DFT results

We ran rev-vdW-DF2 on atomic C on the stepped Ru(10-15) surface (1.0 C atoms/nm², most stable site) (remark: this method missed its lab check on pure metals) and found that its adsorption energy of carbon with respect to gaseous CH₄ less 2 H₂ (negative values are exothermic) is 1.02 eV.
We ran r2SCAN+rVV10 on one H2 molecule on free-standing monolayer 1H-MoS2 with a hole of one ring (three Mo and three S columns) (remark: r2SCAN+rVV10 missed its lab check on the few such cases measured; the empty sheet may be in a higher spin state; the molecule can also react with the sheet) and found that its physisorption energy (negative if bound) is -0.035 eV.
We ran BEEF-vdW on rescaled rev-vdW-DF2 geometries on atomic B on the W(110) surface (1.8 B atoms/nm², most stable site) (remark: the same calculation in rev-vdW-DF2 missed its lab check on pure metals) and found that its adsorption energy for BH₃(g) + * → B* + 3/2 H₂(g) (negative if exothermic) is -1.04 eV.
We ran RPBE//r2SCAN+rVV10 on the reaction GaH(g) → GaH* (adsorption of a growth species) on clean InN(0001) with a 2×2 In-adatom reconstruction (in-plane supercell area 1.30 nm²) (remark: not checked against measurements; its electronic state is in doubt) and found that its energy of adsorption (negative when energetically favourable) is -1.99 eV.